* wurtzite beryllia [P6_3mc], Mo substituting for Be: r2SCAN (remark: the spin is unsure) on-site magnetic moment of Mo in the +3 charge state, integrated over the PAW sphere 0.81 μB, on-site magnetic moment of Mo in the +2 charge state, integrated over the PAW sphere 1.65 μB, on-site magnetic moment of Mo in the -1 charge state, integrated over the PAW sphere 3.74 μB, on-site magnetic moment of Mo in the -2 charge state, integrated over the PAW sphere 1.36 μB, on-site magnetic moment of Mo in the -3 charge state, integrated over the PAW sphere 0.75 μB